Computed values

formula  symmetry  case  functional  remark  result
the reaction CH2CHCH2* → CH2CCH2* + H* on Ni-terminated δ-Ni2Si(100) (axes b < a < c)  -  -  RPBE//rev-vdW-DF2  -  energy barrier for the surface reaction from the adsorbed initial state 1.43 eV
gas-phase dissociative electron attachment e⁻ + SiH2(OSiMe3) → SiH(OSiMe3) + H⁻  -  -  r²SCAN-D4//ωB97X-D3(BJ)  not checked against measurements  thermochemical threshold E_th(0 K) 2.00 eV
bridged organosilica glass (SiCOH) with 25% CH2 and 75% O bridges (simulated as Si32C16O48H32)  -  reaction Si-C + H2O → Si-OH + H-C of one molecule with one Si-C bond, a single typical 1.86 Å bond between the attacked Si (bound to 2 O, 2 C) and the leaving C (bound to 2 H, 2 Si, angles to the bond 108°, 110°, 118°)  r²SCAN on r²SCAN+rVV10 geometries  the same calculation in r2SCAN+rVV10 missed its lab check on reaction energies; the glass is a bond-switching model  reaction energy relative to the gas-phase molecule and the pristine glass (negative = exothermic) -0.16 eV
zinc-blende AlP  F-43m  As on Al's site, charge +2, no free-carrier scattering, 1e20 defects/cm³  r²SCAN + T-matrix and Boltzmann transport  this method missed its lab check on dopants that give free carriers; the defect's scattering is probably a little low  mode-averaged phonon-defect scattering rate at 1 THz with only the interatomic force constants (IFCs) perturbed 0.020 ns⁻¹; mode-averaged phonon-defect scattering rate at 1.5 THz with only the interatomic force constants (IFCs) perturbed 0.14 ns⁻¹; mode-averaged phonon-defect scattering rate at 2 THz with only the interatomic force constants (IFCs) perturbed 0.50 ns⁻¹; mode-averaged phonon-defect scattering rate at 3 THz with only the interatomic force constants (IFCs) perturbed 5.3 ns⁻¹; mode-averaged phonon-defect scattering rate at 4 THz with only the interatomic force constants (IFCs) perturbed 31 ns⁻¹; mode-averaged phonon-defect scattering rate at 6 THz with only the interatomic force constants (IFCs) perturbed 24 ns⁻¹
reaction Ir(EtCp)(cod)(g) + Al(CH3)3(g) → IrAl(s) + 18/7 cyclo[C(CCH2)CHCHCHCH](g) + 51/7 H2(g)  -  cod: 1,5-cyclooctadiene  optB88-vdW//rev-vdW-DF2  this method missed its lab check, putting depositions too far uphill  reaction energy (electronic) 6.84 eV; reaction free energy at 200 °C with each gas at 1 bar 0.34 eV; reaction free energy at 300 °C with each gas at 1 bar -0.70 eV; reaction free energy at 400 °C with each gas at 1 bar -1.75 eV
dissociation of adsorbed AlCl2I into adsorbed AlClI and Cl on the Al/Sc-terminated Al3Sc(111) surface  -  -  RPBE//rev-vdW-DF2  this method puts whole depositions too far uphill  reaction energy with each species adsorbed separately 0.00 eV
H-capped germanium (100)-(2×1) surface, one H on each atom of the dimers  -  PCl3 adsorbed, 1.28 nm² surface unit cell  transition-state theory on HSE06-D3(BJ)//r²SCAN+rVV10  not checked against measurements  log10 of the molecular desorption rate constant in s⁻¹ at 150 °C 11.8; log10 of the molecular desorption rate constant in s⁻¹ at 250 °C 12.7
bare RuAl(110)  -  Cl atom (bonded to Al and 2 Ru of the surface; one of 2 alike) of reacted Cl2 (split into 2 × Cl (on Al and Ru)), coverage 1.00 per nm²  r²SCAN on r²SCAN+rVV10 geometries  other products may be lower  ground-state QTAIM charge of Cl -0.64 e; Bader charge on core-ionised Cl, counting the hole's positive charge -0.12 e; change in adsorbate Bader electron population from the ground state to the core-hole state (overestimates electron transfer) 0.50
ordered In0.125Al0.875N  Cm  point defect P_i, chemically ordered alloy  r2SCAN  the spin is unsure; a lower state may be missing  number of singly occupied orbitals in the +3 charge state 0.0; number of singly occupied orbitals in the +1 charge state 2; number of singly occupied orbitals in the 0 charge state 1; number of singly occupied orbitals in the -1 charge state 0.0; local magnetic moment on the P atom in charge state +1, within its PAW sphere 0.45 μB; local magnetic moment on the P atom in charge state 0, within its PAW sphere 0.29 μB
elementary step SiH2Cl* + * → SiH2* + Cl* on NbSi2(10-12) with Si termination  -  -  RPBE//rev-vdW-DF2  -  energy barrier for the surface reaction from the adsorbed initial state 0.29 eV
F-covered α-cristobalite SiO2(101), 4.9 F per nm²  -  ligand transfer F* + SiCl2(CH3)2 → Cl* + SiFCl(CH3)2, which hands Cl to a top Si atom (originally bonded to 3 O and 1 F), surface unit cell of 1.63 nm²  ωB97M-V//r²SCAN+rVV10  r2SCAN+rVV10 missed its lab check on barriers  E(TS) − E(adsorbed state) 1.90 eV; transition-state energy relative to the separated reactants 1.47 eV; reverse activation barrier relative to the adsorbed products 1.75 eV; overall energy barrier, desorption included (largest energy rise from any state to any later state) 1.90 eV
H/Si(001)-(2×1), H-covered everywhere but the reaction site  -  reaction SiH2* → Si* + H2(g) (elimination from an adsorbed fragment; the group's H leaves with one of its own H atoms) bridging neighbouring atoms of two dimers in one row (Si and Si), surface cell area 2.36 nm²  HSE06-D3(BJ)//r²SCAN+rVV10  not checked against measurements  E_act 2.00 eV; E_a,rev (from adsorbed products) 0.70 eV
reaction Ni(tmeda)Cl2* + SiH3* → Ni(tmeda)Cl* + SiH3Cl* on Ni/Si-terminated NiSi(111)  -  tmeda: tetramethylethylenediamine  RPBE//rev-vdW-DF2  this method puts whole depositions too far uphill  reaction energy with each species adsorbed separately -0.53 eV
the reaction CH3CH2CH2C* → CH2CH2CH2C* + H* on Ir(111)  -  -  harmonic transition-state theory on r²SCAN+rVV10//rev-vdW-DF2  the same calculation in rev-vdW-DF2 missed its lab check on barriers  log10 k_f(200 °C) in s⁻¹ 6.8; log10 k_f(300 °C) in s⁻¹ 7.7; log10 k_f(400 °C) in s⁻¹ 8.3; log10 of the reverse rate constant in s⁻¹ at 300 °C, per site at unit coverages 6.6
bond scission of adsorbed CH3N that gives CH2N* and H* on ruthenium (0001)  -  -  rev-vdW-DF2  this method missed its lab check  energy barrier for the surface reaction from the adsorbed initial state 0.69 eV
3C-SiC  F-43m  interstitial C, 3C polytype, charge 0, spin 1, about D2d symmetry, nucleus: Si with 4 C at 1.87 to 1.89 Å, 7.33 Å from the atom with the most spin, mean of 8 alike  DD-PBE0 on HSE06 geometries  the isotropic part lacks core polarization  isotropic hyperfine interaction with the ²⁹Si nucleus -3.92 MHz; ²⁹Si dipolar hyperfine coupling T (A∥ = a_iso + 2T) -0.07 MHz
amorphous In-Ga oxide (In:Ga = 3:1)  -  Ga atom (bonded to 4 O at 1.81 to 1.90 Å) (the higher in coupling of 2 such), defect-free, quenched sample 2  r²SCAN with semicore states  such values missed their lab check; a learned potential made the glass  nuclear quadrupole coupling constant C_Q of ⁷¹Ga 16.9 MHz
aqueous-phase Si–O bond scission by HF in the Si model cluster SiH2(SiH3)-OH  -  3 additional explicit water molecules, 1 M etchant, associative mechanism  DLPNO-CCSD(T)/CBS//B3LYP-D4 plus ωB97M-V/SMD solvation  this method missed its lab check  overall free-energy barrier ΔG‡ (25 °C, largest climb from the reactants or any earlier minimum) 71.2 kJ/mol; log10 of the pseudo-first-order Eyring rate constant per bond in s⁻¹ at 25 °C and 1 mol/L etchant 0.3
bare Co(0001)  -  reaction Ru(tmm)(CO)3 → Ru(tmm)(CO)2* + CO* (Ru(tmm)(CO)3 = tricarbonyl(trimethylenemethane)ruthenium) at a full inhibitor layer of (dimethylamino)trimethylsilane (bound by SiMe3(NMe2) → SiC5H14N* + ½ H2; 2.0 per nm²), 1.47 nm² cell, gas at 10 Pa  transition-state theory on optB88-vdW//r²SCAN+rVV10  not checked against measurements; from a constrained structure, not a true saddle; the inhibitors move aside, over an unknown barrier; the top may be a constrained point on the way into the layer; with estimated vibrations  Arrhenius activation energy at 250 °C, relative to the adsorbed state 0.36 eV; common logarithm of the forward reaction rate coefficient (per second, from the adsorbed state) at 250 °C 8.2; log10(k_rev/s⁻¹) at 250 °C -2.9; log10 of the reactive sticking coefficient at 250 °C -2.2
abstraction reaction NbF5 + CH3 → NbF4 + CH3F in the gas phase  -  -  transition-state theory with Eckart tunneling on r²SCAN-D4//ωB97X-D3(BJ)  not checked against measurements  decadic logarithm of the reaction rate constant in cm³ per molecule per second at 100 °C in the high-pressure limit -24.2; decadic logarithm of the reaction rate constant in cm³ per molecule per second at 200 °C in the high-pressure limit -21.7; decadic logarithm of the reaction rate constant in cm³ per molecule per second at 300 °C in the high-pressure limit -20.0; decadic logarithm of the reaction rate constant in cm³ per molecule per second at 400 °C in the high-pressure limit -18.8
Sn-substituted Pca2₁ HfO2, 18.8% of cation sites  -  unstressed, one Hf26Sn6O64 SQS, uniform polarization inversion, polar → tetragonal → reversed polar  PBEsol  the same calculation in r2SCAN+rVV10 missed its lab check; the tetragonal structure is distorted; real films switch at far lower fields  intrinsic E_c from the steepest slope of the path (forward) 17.5 MV/cm; backward intrinsic coercive field (maximum-slope estimate from the switching path) 15.4 MV/cm
RhGe  Pnma  r2SCAN structure, axes b < a < c  LAK  -  ballistic conductance per unit area across the (111) plane 0.654 ×10¹⁵ S/m²
gaseous GeMe2(CF3)  -  name: dimethyl(trifluoromethyl)germanium  PBE0-D3(BJ)//ωB97X-D3(BJ)  not checked against measurements  vertical ionization potential 8.28 eV; adiabatic IP 7.20 eV; electron affinity at the fixed neutral geometry 1.16 eV; electron affinity E(optimized neutral) − E(optimized anion) 1.92 eV; E(neutral) − E(anion) at the anion's equilibrium geometry 2.53 eV
the gas-phase reaction SiF4 + NH3 → SiF3(NH2) + HF  -  -  ωB97M(2)//PBE0-D3(BJ)  -  molar enthalpy of reaction, Δ_rH_m, at 298 K 64.9 kJ/mol